Simulation summary

Task: estimate the DD-r2SCAN + one-dimensional multiphonon theory with HSE06 coupling result for the vacancy-silicon pair (V_In–Si_Ga) in InGaZnO4 (space group P2/m, monoclinic) (with its cations ordered, on the In site with 6 O neighbours at a mean 2.19 Å, net spin 1 μB at charge -1 and 0 μB at charge -2) (remark: from an extrapolated curve; such values missed their lab check badly, and real capture can be far faster).
Answer: hole capture cross-section σp at 300 K via direct multiphonon emission, defect charge q = -2 before capture 5.4e-15 cm²

Task: estimate the r2SCAN + T-matrix and Boltzmann transport result for a hafnium-for-gallium substitution (Hf_Ga) in GaAs (neutral, 1 unpaired electron, 1e20 defects/cm³, 300 K, relaxation-time approximation) (remark: this method missed its lab check; leaves out scattering by the defect's spin or reorientation; the force constants are rough; sensitive to a small gap between the defect's levels).
Answer: phonon frequency f_50 at 50% of the accumulated κph 1.9 THz and cutoff phonon mean free path for 50% accumulation of κ_lat 90 nm

Task: estimate the HSE06 result for the Y_Mo-V_Te defect pair in a free-standing 2H-MoTe2 monolayer (remark: may be a broken-symmetry spin state; such sites, shapes and spins missed their lab check).
Answer: overall spin moment when the charge is 0 1 μ_B, overall spin moment when the charge is -1 0.0 μ_B and overall spin moment when the charge is -2 1 μ_B

Task: estimate the r2SCAN+rVV10 + harmonic transition-state theory on rescaled r2SCAN geometries and vibrations result for Ar_i diffusion in Al (space group Fm-3m, cubic) (at rest Ar takes a site of Al and pushes that atom out) (remark: not checked against measurements; the small cell strains the interstitial, raising its energy; the small cell strains the saddle, raising its energy; most of the impurity would be trapped at vacancies, so a measured diffusivity would be lower; reaching this path from the most stable site may cost more).
Answer: log₁₀[D(100 °C)/(m² s⁻¹)] -16.4, log₁₀[D(400 °C)/(m² s⁻¹)] -12.2, log₁₀[D(800 °C)/(m² s⁻¹)] -10.2, diffusion Ea (local Arrhenius slope, 400 °C) 0.70 eV and log10 D0 (D0 in m²/s, T = 400 °C) -7.0

Task: estimate the r2SCAN result for an O interstitial defect near the Al2O3–GaN(0001) interface (2.2 Å into the GaN from interface 1, the Ga face, (0001), of GaN against Al2O3, bonded to 4 Ga at charge +2, bonded to 3 Ga at charge -2) (remark: one site in one model; a metastable level in HSE06; not converged with the cell's size; the same calculation in HSE06 missed its lab check).
Answer: ε(-1/-2) − E_VBM, GaN 1.41 eV

Task: estimate the optB88-vdW//rev-vdW-DF2 result for TaBr5 adsorbed on Al-terminated Al3Ta(110) precovered with 5.0 C2H5 per nm² (1.4 nm² cell) (remark: the same calculation in rev-vdW-DF2 missed its lab check on clean surfaces).
Answer: adsorption energy ΔE_ads (exothermic negative) -0.72 eV

Task: estimate the HSE06 on r2SCAN geometries result for an In atom (with a share of the trapped electrons; neighbours O at 2.12, 2.26, 2.41, 2.46 and 2.53 Å; nearest metal Ga at 3.24 Å; 1.85 Å from the defect) at an O vacancy (charge 0; the missing O was bonded to 2 In and 1 Ga; nearest metals In at 1.9 Å, In at 2.1 Å, Ga at 2.1 Å, In at 3.4 Å and In at 3.5 Å) in amorphous indium gallium oxide with an atomic In:Ga ratio of 3:1 (remark: such values missed their lab check, which had only other elements; a learned potential made the glass; it may ionize in a larger cell).
Answer: ¹¹⁵In nuclear quadrupole coupling constant (C_Q) -120 MHz and asymmetry parameter of the nuclear quadrupole interaction 0.74

Q: What does ωB97M-V/SMD//B3LYP-D4 with no outer waters give for [Ge(C2H4O2)(OH)3]⁻(aq) (trigonal bipyramidal, singlet, ligand bound by 2 alcohol O; ligand, in any protonation state: ethylene glycol)?
A: The lowest Wiberg bond order from Ge to the ligand's alcohol O is 0.55, the highest Wiberg bond order from Ge to the ligand's alcohol O is 0.65, the smallest Ge–O(hydroxide) Wiberg bond index (WBI) is 0.61 and the maximum Ge–OH Wiberg bond index is 0.68.

Task: estimate the DD-PBE0 on HSE06 geometries result for an osmium-for-silicon substitution (Os_Si) in β-Si3N4 (charge +1, spin 1/2, about Cs symmetry, nucleus: Si with 4 N at 1.71 to 1.73 Å, 3.02 Å from the atom with the most spin, mean of 2 alike) (remark: the isotropic part lacks core polarization).
Answer: ²⁹Si isotropic hyperfine coupling constant 4.40 MHz and axial spin-dipolar term b of the ²⁹Si A-tensor (A∥ = a_iso + 2b) -0.60 MHz

Q: What does HSE06 on r2SCAN geometries give for a Ga atom (bonded to 5 O at 1.87 to 2.05 Å) in a-InGaZnO (In:Ga:Zn = 1:2:1) (defect-free, quenched sample 7) (remark: such values missed their lab check; a learned potential made the glass)?
A: The nuclear quadrupole coupling constant C_Q of ⁷¹Ga is 9.4 MHz.

Q: What does rev-vdW-DF2//r2SCAN+rVV10 give for the reaction In* + CH3SH(g) → In(SCH3)* + H* (on O) at a top In atom (originally bonded to 5 O) on bare bixbyite In2O3(111) (1.78 nm² cell) (remark: not checked against measurements; a state may be metastable)?
A: The energy of reaction for ligand uptake is -1.32 eV.

Task: estimate the rev-vdW-DF2 result for SiH2Cl adsorbed on Si-terminated CoSi2(111) precovered with 9.0 Cl per nm² (1.12 nm² cell) (remark: may include a further rebuilding of the surface).
Answer: Bader charge on the adsorbate (net) 0.03 e, adsorption-induced work function change -0.33 eV and upper end of the adsorbate's harmonic vibrational spectrum 2136 cm^-1